Simulation summary

Formula	Symmetry	Functional	Result
Na3MgHP2O8	P-1	HSE	calculated minimum vertical gap between the valence and conduction bands 6.94 eV; calculated band gap in the presence of spin-orbit coupling 6.94 eV
tetragonal Cu2Au6Al	#136	r²SCAN	3d-projected electron count per Cu site in the occupied bands 9.8; Cu 3d-band center vs. EF (occupied states) -2.52 eV; 5d-projected electron count per Au site in the occupied bands 9.7; Au 5d-band center vs. EF (occupied states) -4.88 eV; 3p-projected electron count per Al site in the occupied bands 2.6; Al 3p-band center vs. EF (occupied states) -4.75 eV